Simulation summary

formula	space group	case	functional	remark	result
ScCuSnS$_3$	Cmc2$_1$, #36	(110) slab, 7.2 Å film	HSE12	-	CBM depth below vacuum 3.32 eV
Zr$_2$IrPt$_3$Si$_4$	P$\bar{4}$m2, #115	neutral Si self-interstitial, 40-atom cell, from the pure elements	r2SCAN-L	doubtful: it includes the strain energy of another functional's geometry	E$_f$ 3.53 eV
SrCuBiSe3	P21/m	-	PBEsol	-	G$_H$ 23.39 GPa; E$_{Hill}$ 59.98 GPa; Poisson's ratio (Hill) 0.282; v$_L$ (polycrystal) 3.459 km/s; transverse elastic wave velocity in the polycrystal 1.905 km/s
LaPt$_4$CuGa$_2$	R$\bar{3}$m, #166	(11$\bar{2}$0) slab, 8.5 Å film	HSE06	doubtful: it includes the strain energy of another functional's geometry	surface energy 1.33 J m-2
CsRb$_2$Ag$_3$Sb$_2$	R$\bar{3}$m, #166	-	PBEsol+D3(BJ)	doubtful: it includes the strain energy of another functional's geometry	ΔH$_f$ -0.24 eV/atom
ScHCl	R$\bar{3}$m, #166	neutral vacancy on the Cl sublattice, 24-atom cell	r2SCAN+D3(BJ)-ATM	-	electronic density of states near the Fermi level (within about 0.4 eV) 0.201 states/eV per atom
Cs2CrHg2Br4	I4/mmm	Al substituting for Hg, 1 in 8	r2SCAN	-	net spin magnetization integrated over the cell 17 Bohr magnetons; maximum site-projected spin moment 3.904 Bohr magnetons
BaCoO2	P3121	(10-10) surface, 16.4 Å film	rigid-ion Morse (force field)	-	surface energy 1.08 J m-2
K$_3$TcC$_4$N$_4$O$_2$	P$\bar{1}$, #2	neutral vacancy on the K sublattice (4-fold site), 28-atom cell	r2SCAN+D3(BJ)	-	net spin magnetization integrated over the cell 1 Bohr magnetons; maximum site-projected spin moment 0.256 Bohr magnetons
HfCuZn	P$\bar{6}$2m, #189	(10$\bar{1}$0) slab, 11.7 Å film	HSE12	-	electron work function 3.90 eV
MgGa$_2$Te$_4$	I$\bar{4}$2m, #121	(101) slab, 21.4 Å film	HISS	-	calculated electronic band gap 1.85 eV
WMnPd$_{14}$	P4/mmm, #123	neutral Mn antisite on the Pd site (site 1 of 5), 32-atom cell	r2SCAN	-	mean radial displacement of the defect's first coordination shell (positive outward) -0.015 Å; maximum host-atom displacement 0.018 Å